{"formula": "zinc-blende ZnS", "case": "P dopant on a S site, charge 0, D2d but nearly Td symmetry", "xc": "r2SCAN", "remark": "the cell may be too small; may depend on the cell's size and k-points", "mean P–Zn distance (defect P to 4 Zn neighbours) [Å]": 2.318, "net integrated spin magnetization [μB]": 1}